| Crystal | Space group | Method | Remark | E_form [eV/atom] |
|---|---|---|---|---|
| SrRh2SiGe | P4/nmm | r²SCAN+SOC | doubtful: it includes the strain energy of another functional's geometry | -0.83 |
| Mo2WVSe5Te3 | Pm | r²SCAN-L | doubtful: it includes the strain energy of another functional's geometry | -0.50 |
| Ni10Si2Se3S | Amm2 | r²SCAN+D3(BJ) | - | -0.45 |
| Y2Ag2Ga3 | C2/m | LDA | doubtful: it includes the strain energy of another functional's geometry | -0.50 |